Simulation summary

Crystal, Space group, System, Theory, Remark, Result
GeBiSbTe4, C2/m, "2D slab, 1 layer", DFT (LDA), doubtful: it includes the strain energy of another functional's geometry, energy of formation -0.1 eV/atom
CoZnSnO4, Imma, "neutral Co self-interstitial (Co_{i}), 28-atom cell", DFT-PBEsol, -, density of states within about 0.4 eV of the Fermi level 0.382 states/eV per atom; spin polarisation near the Fermi level -86.14 %; net spin moment of the cell 13.36 μB; largest spin moment on one atom 2.373 μB
Sb4Se3Te3, -, "neutral vacancy on the Sb sublattice (V_{Sb}) (site 1 of 4) in a sheet, 20-atom cell, from the pure elements", r²SCAN+D4, doubtful: it includes the strain energy of another functional's geometry, defect formation energy 2.0 eV
Ta5Ti6NbAl12, I4/mmm, -, DFT-HSE06, doubtful: it includes the strain energy of another functional's geometry, energy of mixing from TiNbAl2 and TaTiAl2 in the P4/mmm structure 0.897 meV/atom
In2PbF4, I4/mmm, "sheet, 3 layers", DFT-HSE06, -, calculated band gap 1.4 eV
Y6C3Se2, C2/m, "neutral interstitial B atom (B_{i}), 33-atom cell, from the pure elements", DFT (LDA), doubtful: it includes the strain energy of another functional's geometry, defect formation energy 0.8 eV
HfRhP, P31m, "neutral Rh antisite on the Hf site (Rh_{Hf}), 27-atom cell", v2-sregTM, -, density of states within about 0.4 eV of the Fermi level 0.518 states/eV per atom
Hf3Ta2NbC6, P-1, "neutral C self-interstitial (C_{i}), 24-atom cell, from the pure elements", DFT-PBEsol, -, defect formation energy 4.6 eV
TaV5C6, C2/m, "(0 1 0) face, 8.9 Å film", MS1, doubtful: it includes the strain energy of another functional's geometry, surface energy 3.1 J/m2
Ca3Sn, P6_3/mmc, -, DFT-HSE06, -, density of states within about 0.2 eV of the Fermi level 0.251 states/eV per atom
CaLaN4, C2, "neutral La vacancy, 24-atom cell", DFT-PBEsol, -, density of states within about 0.4 eV of the Fermi level 0.442 states/eV per atom
Fe6CoPt, Pmmm, -, DFT-PBEsol, -, density of states within about 0.4 eV of the Fermi level 0.788 states/eV per atom; spin polarisation near the Fermi level -35.71 %; largest spin moment on one atom 2.777 μB